* amorphous GaZnO_x (Ga/Zn = 1/5), Zn atom (bonded to 4 O at 1.90 to 2.03 Å), undefected host, quenched structure no. 3: r2SCAN with semicore states (remark: such values missed their lab check; a learned potential made the glass) ⁶⁷Zn NQCC (C_Q) -21.2 MHz
* amorphous InZnO_x (In/Zn = 1/3), Zn atom (bonded to 4 O; 3.42 Å from the defect) at an O vacancy holding one H (charge -1; as H on metal; the missing O was bonded to 2 In and 2 Zn; nearest metals Zn at 1.9 Å, In at 1.9 Å, Zn at 2.1 Å, In at 2.4 Å and Zn at 2.7 Å): LAK on r2SCAN geometries (remark: such values missed their lab check; a learned potential made the glass; it may ionize in a larger cell; metals trap two of the electrons, and in HSE06 such forms are almost never as stable as charge +1) ⁶⁷Zn NQCC (C_Q) 16.8 MHz
* amorphous In-Ga-Zn oxide (In:Ga:Zn = 2:1:2), Zn atom (bonded to 4 O; 3.78 Å from the defect) at an O vacancy holding one H (charge -1; as H on metal; the missing O was bonded to 2 In and 1 Ga; nearest metals Ga at 1.6 Å, In at 1.6 Å, In at 2.8 Å, Ga at 3.2 Å and Zn at 3.5 Å): r2SCAN meta-GGA (remark: such values missed their lab check; a learned potential made the glass; it may ionize in a larger cell; metals trap two of the electrons, and in HSE06 such forms are almost never as stable as charge +1) ⁶⁷Zn NQCC (C_Q) -19.4 MHz, ηQ 0.84
* amorphous In-Ga-Zn-O (In:Ga:Zn = 5:1:6), Zn atom (bonded to 4 O at 1.93 to 2.03 Å), undefected host, quenched structure no. 7: r2SCAN with semicore states (remark: such values missed their lab check; a learned potential made the glass) ⁶⁷Zn NQCC (C_Q) 23.8 MHz
* amorphous In-Ga-Zn-O (In:Ga:Zn = 1:3:6), Zn atom (bonded to 4 O; 3.52 Å from the defect) at an O vacancy (charge +2; the missing O was bonded to 2 Ga and 2 Zn; nearest metals Zn at 2.1 Å, Ga at 2.5 Å, Zn at 2.5 Å, Ga at 3.3 Å and Ga at 3.3 Å): HSE06 on r2SCAN geometries (remark: such values missed their lab check; a learned potential made the glass; includes a lasting rearrangement of the glass) ⁶⁷Zn NQCC (C_Q) 18.8 MHz
* amorphous In-Ga-Zn-O (In:Ga:Zn = 1:1:4), Zn atom (bonded to 4 O at 1.99 to 2.06 Å), undefected host, quenched structure no. 6: r2SCAN with semicore states (remark: such values missed their lab check; a learned potential made the glass) ⁶⁷Zn NQCC (C_Q) -16.3 MHz
* amorphous InGaZnO4 of low density (5.53 g/cm³), Zn atom (bonded to 5 O; 3.84 Å from the defect) at two interstitial H from a split H2 (charge 0; as one H on metal and a hydroxyl; the metals nearest to either H are Zn at 1.6 Å, Ga at 2.4 Å, Zn at 2.5 Å, Ga at 2.6 Å and Zn at 2.7 Å): r2SCAN meta-GGA (remark: such values missed their lab check; a learned potential made the glass) ⁶⁷Zn NQCC (C_Q) -20.6 MHz, ηQ 0.30
* amorphous InZnO_x (In/Zn = 1/5), Zn atom (bonded to 4 O; to 5 O without the defect; 2.08 Å from the defect) at an O vacancy (charge 0; the missing O was bonded to 4 Zn; nearest metals Zn at 1.7 Å, Zn at 1.8 Å, Zn at 1.9 Å, Zn at 2.1 Å and Zn at 3.2 Å): HSE06 on r2SCAN geometries (remark: such values missed their lab check; a learned potential made the glass; it may ionize in a larger cell) ⁶⁷Zn NQCC (C_Q) -8.8 MHz
* amorphous InZnO_x (In/Zn = 2/1), Zn atom (bonded to 5 O at 1.97 to 2.46 Å), undefected host, quenched structure no. 8: r2SCAN with semicore states (remark: such values missed their lab check; a learned potential made the glass) ⁶⁷Zn NQCC (C_Q) -11.0 MHz
* amorphous In-Ga-Zn oxide (In:Ga:Zn = 2:1:3), Zn atom (bonded to 4 O; 3.68 Å from the defect) at an O vacancy (charge 0; the missing O was bonded to 3 In and 1 Zn; nearest metals In at 2.2 Å, In at 2.3 Å, Zn at 2.4 Å, Zn at 3.2 Å and Zn at 3.2 Å): LAK on r2SCAN geometries (remark: such values missed their lab check; a learned potential made the glass; it may ionize in a larger cell; includes a lasting rearrangement of the glass) ⁶⁷Zn NQCC (C_Q) -20.3 MHz
* amorphous Ga-Zn oxide (Ga:Zn = 1:2), Zn atom (bonded to 4 O; 2.39 Å from the defect) (the higher in coupling of 2 such) at interstitial H (charge -1; as a hydroxyl; nearest metals Zn at 2.4 Å, Zn at 2.4 Å, Zn at 2.4 Å, Zn at 2.7 Å and Ga at 2.9 Å): HSE06 on r2SCAN geometries (remark: such values missed their lab check; a learned potential made the glass; it may ionize in a larger cell; metals trap two of the electrons, and in HSE06 such forms are almost never as stable as charge +1; includes a lasting rearrangement of the glass) ⁶⁷Zn NQCC (C_Q) 37.8 MHz
* amorphous GaZnO_x (Ga/Zn = 1/1), Zn atom (bonded to 4 O; 3.44 Å from the defect) (the lower in coupling of 2 such) at an O vacancy holding two H (charge +2; as one H on metal and a hydroxyl; the missing O was bonded to 2 Ga and 1 Zn; nearest metals Zn at 1.7 Å, Ga at 1.8 Å, Ga at 3.0 Å, Ga at 3.1 Å and Ga at 3.6 Å): LAK on r2SCAN geometries (remark: such values missed their lab check; a learned potential made the glass; includes a lasting rearrangement of the glass) ⁶⁷Zn NQCC (C_Q) 20.2 MHz